transition-state theory on rev-vdW-DF2//r²SCAN+rVV10 predicts that the reaction Hf(NMe2)4 → HfC8H24N4(H)* (in which the surface's O-H bond parts, with what it took from the surface in brackets; Hf(NMe2)4 = tetrakis(dimethylamido)hafnium) at a full inhibitor layer of 1-hexyne (bound by BuCCH + OH* → C6H9* + H2O; 5.0 per nm²), less one molecule per cell, on a-HfO₂ (6.7 OH/nm²) (1.19 nm² cell, gas at 10 Pa) (remark: not checked against measurements; from a constrained structure, not a true saddle; one patch of a glass that a learned potential made; the product can fall back, so it assumes a further step that takes 1 s; the top may be a constrained point on the way into the layer; with estimated vibrations) has a log10(r_net / s⁻¹) per site at 150 °C, competing reactions neglected of -16.0, a log10(r_net / s⁻¹) per site at 250 °C, competing reactions neglected of -17.0 and a log10(r_net / s⁻¹) per site at 350 °C, competing reactions neglected of -17.6.
transition-state theory on rev-vdW-DF2//r²SCAN+rVV10 gives the reaction Si(OH)(OtBu)3 → C12H27O4Si* + H* (by O-H scission; Si(OH)(OtBu)3 = tris(tert-butoxy)(hydroxy)silane) on clean Cu(111) (1.48 nm² cell, gas at 10 Pa) (remark: this method missed its lab check on sticking probabilities; assumes that the H is carried off) a log10(r_net / s⁻¹) per site at 150 °C, competing reactions neglected of -0.3, a log10(r_net / s⁻¹) per site at 250 °C, competing reactions neglected of -0.6, a log10(r_net / s⁻¹) per site at 350 °C, competing reactions neglected of -0.7 and a log10(r_net / s⁻¹) per site at 450 °C, competing reactions neglected of -0.8.
transition-state theory on r²SCAN+rVV10 gives the reaction MoO2Cl2 → MoO2Cl* + Cl* at a full inhibitor layer of (dimethylamino)trimethylsilane (bound by SiMe3(NMe2) → SiC3H9* + C2H6N*; 1.1 per nm²) on Ru(0001) with O adatoms occupying 25% of the hcp hollow sites in a (2×2) array (1.76 nm² cell, gas at 10 Pa) (remark: not checked against measurements; an upper limit; with estimated vibrations) a log10(r_net / s⁻¹) per site at 250 °C, competing reactions neglected of 4.2, a log10(r_net / s⁻¹) per site at 400 °C, competing reactions neglected of 4.2 and a log10(r_net / s⁻¹) per site at 550 °C, competing reactions neglected of 3.8.
transition-state theory on r²SCAN+rVV10 predicts that the reaction Mo(CO)6 → Mo(CO)5* + CO* at a full inhibitor layer of iodoethane (bound by EtI → C2H5* + I*; 2.6 per nm²), less one molecule per cell, on clean Mo(110) (1.54 nm² cell, gas at 10 Pa) (remark: not checked against measurements; from a constrained structure, not a true saddle; other bonds change too; the inhibitors move aside, over an unknown barrier; the rate leaves out the wait in a deeper state, so may be far too fast; the top is only an upper limit; the top may be a constrained point on the way into the layer; with estimated vibrations) has a log10(r_net / s⁻¹) per site at 150 °C, competing reactions neglected of 4.2, a log10(r_net / s⁻¹) per site at 250 °C, competing reactions neglected of 4.2 and a log10(r_net / s⁻¹) per site at 350 °C, competing reactions neglected of 4.1.
transition-state theory on r²SCAN+rVV10 predicts that the reaction Ru(tmm)(CO)3 → Ru(tmm)(CO)2* + CO* (Ru(tmm)(CO)3 = tricarbonyl(trimethylenemethane)ruthenium) at a full inhibitor layer of 2,2,6,6-tetramethyl-3,5-heptanedione (enol) (bound by Hthd → C11H19O2* + ½ H2; 1.7 per nm²) on clean (100) surface of TiN (1.78 nm² cell, gas at 10 Pa) (remark: not checked against measurements; from a constrained structure, not a true saddle; the product can fall back, so it assumes a further step that takes 1 s; with estimated vibrations) has a log10(r_net / s⁻¹) per site at 150 °C, competing reactions neglected of -12.7, a log10(r_net / s⁻¹) per site at 250 °C, competing reactions neglected of -12.9 and a log10(r_net / s⁻¹) per site at 350 °C, competing reactions neglected of -13.0.
transition-state theory on optB88-vdW//r²SCAN+rVV10 gives the reaction Mo(MeCp)(CO)2(NO) → Mo(MeCp)(CO)2(NO)* (between the inhibitors; Mo(MeCp)(CO)2(NO) = dicarbonyl(methylcyclopentadienyl)(nitrosyl)molybdenum) at a full inhibitor layer of butanethiol (bound by BuSH → C4H9S* + ½ H2; 6.1 per nm²), less one molecule per cell, on clean W(110) (1.48 nm² cell, gas at 10 Pa) (remark: not checked against measurements; from a constrained structure, not a true saddle; the reference layer relaxed to a lower form; the top may be a constrained point on the way into the layer; with estimated vibrations) a log10(r_net / s⁻¹) per site at 150 °C, competing reactions neglected of -11.7, a log10(r_net / s⁻¹) per site at 250 °C, competing reactions neglected of -9.9 and a log10(r_net / s⁻¹) per site at 350 °C, competing reactions neglected of -8.6.
transition-state theory on optB88-vdW//r²SCAN+rVV10 gives the reaction MoO2Cl2 → MoO2Cl* + Cl* at a full inhibitor layer of bis(dimethylamino)dimethylsilane (bound by SiMe2(NMe2)2 → SiC4H12N* + C2H6N*; 1.3 per nm²), less one molecule per cell, on clean (001) surface of C54-TiSi₂ (1.57 nm² cell, gas at 10 Pa) (remark: not checked against measurements; an upper limit; its electronic state is in doubt; other bonds change too; the slab has a lower form; with estimated vibrations) a log10(r_net / s⁻¹) per site at 250 °C, competing reactions neglected of 4.2, a log10(r_net / s⁻¹) per site at 400 °C, competing reactions neglected of 4.2 and a log10(r_net / s⁻¹) per site at 550 °C, competing reactions neglected of 4.1.
transition-state theory on rev-vdW-DF2//r²SCAN+rVV10 predicts that the reaction Ru(tmm)(CO)3 → RuC7H6O3* (in which its C bonds to the surface's O; Ru(tmm)(CO)3 = tricarbonyl(trimethylenemethane)ruthenium) on bare noncrystalline Al₂O₃ (1.11 nm² cell, gas at 10 Pa) (remark: this method missed its lab check on sticking probabilities; one patch of a glass that a learned potential made; the adsorbed molecule has a nearly broken bond; the product can fall back, so it assumes a further step that takes 1 s; with estimated vibrations) has a log10(r_net / s⁻¹) per site at 150 °C, competing reactions neglected of -3.8, a log10(r_net / s⁻¹) per site at 250 °C, competing reactions neglected of -5.9, a log10(r_net / s⁻¹) per site at 350 °C, competing reactions neglected of -7.3 and a log10(r_net / s⁻¹) per site at 450 °C, competing reactions neglected of -8.3.
transition-state theory on HSE06-D3(BJ)//r²SCAN+rVV10 gives the reaction O-H* + Ru(tmm)(CO)3 → O-Ru(CO)3(tmm·H)* (Ru(tmm)(CO)3 = tricarbonyl(trimethylenemethane)ruthenium) at a full inhibitor layer of (dimethylamino)trimethylsilane (bound by SiMe3(NMe2) + H* → SiC3H9* + C2H7N; 2.8 per nm²) on w-CoO(0001) with a bridging OH density of 5.7 × 10¹⁴ cm⁻² (Co native oxide model) (1.40 nm² cell, gas at 10 Pa) (remark: not checked against measurements; from a constrained structure, not a true saddle; the final products' energy is unknown; with estimated vibrations) a log10(r_net / s⁻¹) per site at 150 °C, competing reactions neglected of -55.1, a log10(r_net / s⁻¹) per site at 250 °C, competing reactions neglected of -44.7 and a log10(r_net / s⁻¹) per site at 350 °C, competing reactions neglected of -37.6.
transition-state theory on optB88-vdW//r²SCAN+rVV10 predicts that the reaction [C8H17O3P]H* + MoCl5 → [C8H17O3P]MoCl4* + HCl at a full inhibitor layer of octylphosphonic acid (bound by OctPO3H2 + OH* → PC8H18O3* + H2O; 4.1 per nm²), less one molecule per cell, on a-SiO₂ (4.1 OH/nm²) (1.45 nm² cell, gas at 10 Pa) (remark: not checked against measurements; a chelated product may be lower; from a constrained structure, not a true saddle; one patch of a glass that a learned potential made; the products lie above the transition state; the reference layer relaxed to a lower form; the slab has a lower form; with estimated vibrations) has a log10(r_net / s⁻¹) per site at 250 °C, competing reactions neglected of -5.4, a log10(r_net / s⁻¹) per site at 400 °C, competing reactions neglected of -4.3 and a log10(r_net / s⁻¹) per site at 550 °C, competing reactions neglected of -3.7.
transition-state theory on rev-vdW-DF2//r²SCAN+rVV10 gives the reaction HfCl4 → HfCl3* + Cl* at a full inhibitor layer of (dimethylamino)trimethylsilane (bound by SiMe3(NMe2) → SiC5H14N* + ½ H2; 2.0 per nm²), less one molecule per cell, on bare tetragonal W₂N(001) (β-Mo₂N structure type) (1.46 nm² cell, gas at 10 Pa) (remark: not checked against measurements; its electronic state is in doubt; the product can fall back, so it assumes a further step that takes 1 s; the slab has a lower form; with estimated vibrations) a log10(r_net / s⁻¹) per site at 150 °C, competing reactions neglected of -3.1, a log10(r_net / s⁻¹) per site at 250 °C, competing reactions neglected of -2.3 and a log10(r_net / s⁻¹) per site at 350 °C, competing reactions neglected of -1.8.
transition-state theory on r²SCAN+rVV10 gives the reaction Mo(cht)(CO)3 → Mo(cht)(CO)2* + CO (Mo(cht)(CO)3 = tricarbonyl(cycloheptatriene)molybdenum) on amorphous WO₃ slab with a surface OH density of 4.1 per nm², modeling the native oxide on tungsten (1.46 nm² cell, gas at 10 Pa) (remark: this method missed its lab check on sticking probabilities; a structure isn't fully relaxed; one patch of a glass that a learned potential made; the path was followed in a higher electronic state) a log10(r_net / s⁻¹) per site at 150 °C, competing reactions neglected of -10.7, a log10(r_net / s⁻¹) per site at 250 °C, competing reactions neglected of -8.8, a log10(r_net / s⁻¹) per site at 350 °C, competing reactions neglected of -7.5 and a log10(r_net / s⁻¹) per site at 450 °C, competing reactions neglected of -6.5.
transition-state theory on HSE06-D3(BJ)//r²SCAN+rVV10 predicts that the reaction Ru(cymene)(chd·H)* + H2 → RuH(cymene)* + chd·H2 on amorphous TiO₂ with 4.1 OH/nm² after O-H* + Ru(cymene)(chd) → O-Ru(cymene)(chd·H)* (1.46 nm² cell, gas at 10 Pa) (remark: not checked against measurements; a lower path may exist; an approximate top, which may be no true saddle; one patch of a glass that a learned potential made) has a log10(r_net / s⁻¹) per site at 150 °C, competing reactions neglected of -8.5, a log10(r_net / s⁻¹) per site at 250 °C, competing reactions neglected of -6.4, a log10(r_net / s⁻¹) per site at 350 °C, competing reactions neglected of -5.0 and a log10(r_net / s⁻¹) per site at 450 °C, competing reactions neglected of -3.9.
transition-state theory on r²SCAN+rVV10 predicts that the reaction O-H* + Ru(EtCp)2 → O-Ru(EtCp)* + EtCpH (Ru(EtCp)2 = bis(ethylcyclopentadienyl)ruthenium) at a full inhibitor layer of bis(dimethylamino)dimethylsilane (bound by SiMe2(NMe2)2 + H* → SiC4H12N* + C2H7N; 2.0 per nm²), less one molecule per cell, on native oxide of molybdenum, modeled as amorphous MoO₃ with 4.1 OH per nm² (1.46 nm² cell, gas at 10 Pa) (remark: not checked against measurements; from a constrained structure, not a true saddle; one patch of a glass that a learned potential made; the adsorbed precursor is ionized, so this holds only at about one per cell; with estimated vibrations) has a log10(r_net / s⁻¹) per site at 150 °C, competing reactions neglected of -12.6, a log10(r_net / s⁻¹) per site at 250 °C, competing reactions neglected of -10.4 and a log10(r_net / s⁻¹) per site at 350 °C, competing reactions neglected of -8.9.
transition-state theory on HSE06-D3(BJ)//r²SCAN+rVV10 gives the reaction MoCl5 → MoCl4* + Cl* at a full inhibitor layer of (dimethylamino)trimethylsilane (bound by SiMe3(NMe2) + H* → SiC3H9* + C2H7N; 2.8 per nm²) on OH-terminated wurtzite ZnO(0001) with a bridging hydroxyl density of 5.6 nm⁻² (1.44 nm² cell, gas at 10 Pa) (remark: not checked against measurements; from a constrained structure, not a true saddle; in the adsorbed product the ligand only bridges to the surface; its electronic state is in doubt; the polar slab has an unscreened field; the product can fall back, so it assumes a further step that takes 1 s; the top may be a constrained point on the way into the layer; with estimated vibrations) a log10(r_net / s⁻¹) per site at 250 °C, competing reactions neglected of -9.3, a log10(r_net / s⁻¹) per site at 400 °C, competing reactions neglected of -10.5 and a log10(r_net / s⁻¹) per site at 550 °C, competing reactions neglected of -11.2.